DFT results

[BEEF-vdW on rescaled rev-vdW-DF2 geometries] Br in place of one Si atom 2.6 Å below the Si-terminated MnP-type RhSi(011) surface, axes b < a < c (remark: the same calculation in rev-vdW-DF2 missed its lab check on pure metals): E_sub (Br from HBr(g) − ½H2(g), Si to Si(s)) = 3.99 eV
[DFT-HSE06] c-silicon, B–vacancy pair, charge -1, spin 1, about C3v symmetry, nucleus: Si with 4 Si at 2.36 to 2.37 Å, 2.37 Å from the atom with the most spin, mean of 6 alike (remark: the isotropic part lacks core polarization): A_iso(²⁹Si) = -10.9 MHz, b(²⁹Si) (A∥ = a + 2b) = -2.24 MHz
[r2SCAN on r2SCAN+rVV10 geometries] Ta-doped 2H-MoSe2 (P63/mmc, 12.5% of Mo sites substituted, 2.0×10²¹ cm⁻³), layered crystal in bulk form, neutral dopant superlattice, r2SCAN+rVV10 cell parameters of the undoped host, SOC excluded (remark: not checked against measurements; the sampled k-points may miss some valleys): Fermi level position below the valence band maximum of the undoped host at the same hole concentration with a jellium background = 0.464 eV
[ωB97M-V//ωB97X-D3(BJ)] the gas-phase dissociative ionization e⁻ + RuOBr3 → RuOBr2⁺ + Br + 2 e⁻ (remark: not checked against measurements): 0 K thermochemical threshold energy = 11.28 eV
[RPBE ΔSCF on r2SCAN+rVV10 geometries] clean RuAl(110) surface, O atom (in C6H15O3Si; bonded to C and Si, and to Ru of the surface) of reacted Si(OEt)4 (split into C6H15O3Si (on Al and Ru) and C2H5O (on Al and Ru)), surface coverage 1.00 nm⁻² (remark: its lab check passed, but had no case like this; other products may be lower): binding energy Eb of the oxygen 1s level with respect to the Fermi energy after calibration to one experimental line = 532.16 eV
[HSE06 on r2SCAN geometries] a-InGaZnO4 at a low density of 5.24 g/cm³, O atom (bonded to 4 In at 2.10 to 2.36 Å), quenched, defect-free, sample ID 2 (remark: such values missed their lab check; a learned potential made the glass): C_Q (e²qQ/h) of ¹⁷O = 3.25 MHz
[rev-vdW-DF2] CHCHCHCHC* → CHCHCHC* + CH* on Si-terminated C54-TiSi2(111) (remark: the surface itself rearranges): r‡(C–C), breaking bond = 2.10 Å, magnitude of the imaginary vibrational wavenumber at the saddle point, slab kept rigid = 351 1/cm, net Bader charge of the adsorbate at the transition state = -3.52 e, ZPVE correction to the forward barrier height = -0.13 eV
[PBE0-D3(BJ)] gas-phase reaction CF3 → CF2 + F: enthalpy of bond dissociation at 298 K = 376.9 kJ mol⁻¹, molar reaction entropy Δ_rS_m at 298 K and 1 bar = 135 J/(mol K)
[DD-RSH-CAM] cristobalite-like germanium diselenide (I-42d), substitutional Ti on the Ge site (remark: a charge may not be stable; a further charge may be stable; this method missed its lab check): lowest stable defect charge state = -2 e
[r2SCAN+rVV10//rev-vdW-DF2] CCHCHCHCH(C)O adsorbed on Ru(10-15) (remark: the same calculation in rev-vdW-DF2 missed its lab check): ΔE_form with CH4, H2O and H2 gases as the energy reference = 5.47 eV
[RPBE//rev-vdW-DF2] the reaction MoOCl* → MoCl* + O* on Mo/N-terminated β-Mo2N(001): activation energy from the adsorbed reactant = 1.76 eV
[r2SCAN + dilute-defect thermodynamics] AlCu3 (Pmmn), Al vacancy, in the setting with a < b (remark: not checked against measurements): effective defect formation energy in the stoichiometric compound at low temperature = 1.54 eV
[r2SCAN+rVV10] Al4/MoS2 monolayer, freestanding, with 1 in 16 top S atoms vacant, before reaction with the surface (remark: this method missed its lab check; the flat form isn't level): energy of the heaped or upright form less the flat-lying form = -0.55 eV
[a collision-limit estimate on PBE0-D3(BJ)] gas-phase reaction BeH2 → BeH + H (remark: not checked against measurements): log10 of the upper limit to the high-pressure-limit rate constant (s⁻¹) at 200 °C = -24.3, log10 of the upper limit to the high-pressure-limit rate constant (s⁻¹) at 300 °C = -17.1, log10 of the upper limit to the high-pressure-limit rate constant (s⁻¹) at 400 °C = -12.1
[RPBE//rev-vdW-DF2] reaction AlH3* + CuI* → AlH3I* + Cu* on Cu(111) (remark: this method puts whole depositions too far uphill; a bond is so stretched that an adsorbate may be little more than its pieces): ΔE_rxn (species adsorbed separately) = 0.14 eV
[HSE06-D3(BJ)//r2SCAN+rVV10] clean Si(001)-(2×1) apart from the reaction site, reaction SiH3* → SiH2* + H* (decomposition of an adsorbed fragment; the group's H moves to a surface Si atom that is three or more bonds from its site, and its Si atom bonds to a surface Ge atom that is bonded to its site) at the two atoms of one dimer (Si-SiH3 and Ge-H), surface cell area 2.36 nm² (remark: r2SCAN+rVV10 missed its lab check on barriers; a bare dimer is flat rather than buckled in some state; a lower path may exist; a spin crossing wasn't calculated; a structure isn't fully relaxed; its electronic state is in doubt): forward reaction barrier, Ea,fwd = 1.04 eV, energy barrier of the reverse step = 0.96 eV
[r2SCAN+rVV10] wz-Al0.75Sc0.25N:Ca,Hf with 8.33% Ca and 8.33% Hf as percentages of all cation sites, fully relaxed Al28Sc12Hf4Ca4N48 supercell, one special quasi-random structure: volume/cation = 24.14 Å^3, axial ratio = 1.506, average internal parameter u = 0.4001
[DFT-HSE06] Sc-substituted wurtzite GaN (66.7% cation-site substitution), fully relaxed Sc32Ga16N48 supercell, one special quasi-random structure (remark: the same calculation in r2SCAN+rVV10 missed its lab check): optical dielectric constant normal to the c-axis = 5.74, out-of-plane optical dielectric constant (parallel to c) = 6.19
[DFT-PBEsol] rutile TiO2 supercell (8 formula units) with 2 Sn substituting for Ti, single SQS, zero stress, space group P1, ideal rutile axes with a ≤ b (remark: not checked against measurements; functionals disagree on how polar it is; undoped rutile TiO2 comes out much too soft; includes local shifts around the defects): average polar displacement of Ti along a = 0.010 Å, polar displacement parallel to b averaged over titanium sites = 0.067 Å, average polar displacement of Ti along c = 0.010 Å
[DFT (LDA)] (001)-oriented TiO2/SiO2 superlattice in the rutile structure, cation planes per layer: 3/1, stress: zero, SG Amm2, axes: ideal rutile with a ≤ b (remark: the same calculation in PBEsol on the r2SCAN+rVV10 structure missed its lab check): ε∞ along a = 6.21, ε^∞_bb = 6.21, cc component of the high-frequency dielectric tensor ε∞ = 7.46
[a mean-field microkinetic model on rev-vdW-DF2 (worse than guessing on published processes)] thermal ALD of NiSi on Ni/Si-terminated NiSi(111) from Ni(iPr-amd)2, then SiH3N(CH3)2, doses: 10 Pa for 2 s then 100 Pa for 10 s, with 5 s purges, iPr-amd: N,N'-diisopropylacetamidinate (remark: this model missed its lab check; growth from the precursor alone may be false; the precursor already loosens a ligand as it lands; the model has no sink for the precursor's carbon, so any that stays limits growth; no growth of NiSi, with solid SiC favoured; that may be false, as this functional puts deposition too far uphill): net Ni GPC at 200 °C = 0.00 atoms/nm², net Si GPC at 200 °C = 0.00 atoms/nm², net Ni GPC at 400 °C = 0.00 atoms/nm², net Si GPC at 400 °C = 0.00 atoms/nm²
[PBEsol (partly with r2SCAN force constants) + T-matrix and Boltzmann transport] wurtzite BeO (P63mc), Si on Be's site, neutral, 1e20 defects/cm³ (remark: the same calculation in r2SCAN missed its lab check; rough, as a distortion around the defect is nearly unstable): lattice thermal conductivity perpendicular to the c axis at 300 K = 118 W/m·K, κph(300 K) along c = 133 W/m·K
[DD-PBE0] interstitial O2 in amorphous In-Zn-O (In:Zn = 1:1), at a site beside a void where it rests at charge 0 as a triplet O2 molecule, with O bonded to In at 2.39 Å, and O bonded to In at 2.64 Å (remark: a learned potential made the glass; not checked against measurements, and a related check on crystals missed; one site in one model): effective correlation energy U = 0.25 eV
[HSE06+rVV10 on r2SCAN+rVV10 geometries] one Mo atom on a free-standing trigonal-prismatic (1H) WSe2 monolayer missing one Se atom from its upper face, binding site reached from above, in-plane periodic sheet, 80 atoms per cell excluding the adatom: E_HOMO − E_vac (atom side) = -5.25 eV, E_LUMO − E_vac (atom side) = -3.79 eV
[DFT-HSE06] V_O centre in the near-interface region of the Al2O3/4H-SiC(0001) system, 5.4 Å inside the a-Al2O3 layer, measured from interface 1 with the Si-face (0001) of 4H-SiC, site bonded to 3 Al atoms (remark: one site in one model; includes a wider rearrangement of the stack; a lower structure may be missing; this method missed its lab check): (+2/0) charge transition level above the VBM of 4H-SiC = 0.44 eV, thermodynamic charge-transition level ε(+2/0) below the conduction-band minimum of 4H-SiC = 2.69 eV, ε(+2/0) − E_VBM, a-Al2O3 = 2.55 eV, conduction band minimum of amorphous Al2O3 minus the (+2/0) charge transition level = 2.89 eV
[rev-vdW-DF2] bare Mo(110), ordered monolayer of the amine C10H6F17N (R-NH2 → RNH2*, R = 1H,1H,2H,2H-perfluorodecyl), 3.58 molecules per nm², 1 per cell (remark: this kind of calculation missed its lab check): monolayer height, measured from the uncoated surface's highest atom to the molecules' highest atom with H omitted = 14.4 Å
[PBEsol + Landauer transport] asymmetric 21.8° grain boundary (1 -5 3)/(1 -17 5) (Σ21) in fluorite NiSi2 (remark: the same calculation in r2SCAN missed its lab check on pure metals' clean boundaries): specific resistance = 2.66 fΩ m², average electron reflection coefficient, incident from the (1 -5 3) grain = 61.1 %, average electron reflection coefficient, incident from the (1 -17 5) grain = 59.8 %, Landauer conductance per unit area = 0.2272 ×10¹⁵ S/m²
[r2SCAN+rVV10] (100) surface of HfF4 with one extra HfF4 unit, reaction Hf* + F* + Sn(acac)2(g) → Hf(acac)* + SnF(acac)(g) at the added Hf atom (originally bonded to 6 F), surface unit cell of 1.52 nm² (remark: not checked against measurements): reaction energy of the ligand uptake step = -1.26 eV
[ωB97M-V/SMD//B3LYP-D4 with 12 explicit outer waters plus a DLPNO-CCSD(T) correction found without them] solution-phase equilibrium [Pb(H2PO4)(H2O)4]⁺ ⇄ [Pb(HPO4)(H2O)3] + H⁺ + H2O (solvent: water), ligand, in any protonation state: phosphate (remark: the same calculation in ωB97M-V/SMD missed its lab check; the method's mean absolute error on like measurements is 1.9 log units): acid ionization constant (pK_a) at 25 °C = 3.7
[optB88-vdW//rev-vdW-DF2] CH3OH adsorbed on the Al/Ir-terminated IrAl(110) surface (remark: the same calculation in rev-vdW-DF2 missed its lab check): adsorption energy ΔE_ads (exothermic negative) = -0.83 eV, ΔE_form with CH4, H2O and H2 gases as the energy reference = 0.32 eV
[DFT-r2SCAN] amorphous 3:1:1 indium-gallium-zinc oxide, O atom (bonded to 1 In, 1 Ga and 1 Zn; 2.92 Å from the defect) at an O vacancy (charge 0; the missing O was bonded to 3 In; nearest metals In at 1.7 Å, In at 2.0 Å, In at 2.6 Å, Zn at 3.3 Å and In at 3.6 Å) (remark: not checked against measurements; a learned potential made the glass; with the core hole its sign may differ): initial-state contribution to the O 1s binding energy shift from the average over O atoms in the defect-free film = -0.79 eV, initial-state O 1s core-level shift (CLS) from the same atom's binding energy in the pristine structure = 0.00 eV
[r2SCAN+rVV10 with HSE06 band edges] GeAsSe (Pnna), Ru in an interstitial position, growth conditions chosen to minimise the dopant's formation energy, Ru chemical potential -1.15 eV referenced to the element (remark: a lower state may be missing; not checked against measurements): defect formation energy ΔHD,q (q = -4, EF = EV) = 11.17 eV, defect formation enthalpy with the Fermi energy at midgap = 3.05 eV